Q: What does r2SCAN+rVV10 give for Y6Rh2Te3S in C2/m?
A: The reflectance (450 nm) is 40 %, the reflectance (550 nm) is 36 %, the reflectance (633 nm) is 30 % and the reflectance (650 nm) is 29 %.

Task: estimate the DFT-HSE06 result for KAgMoCl6 in P-31c.
Answer: sizes of the largest moments within atomic spheres (Mo) 1.41 μB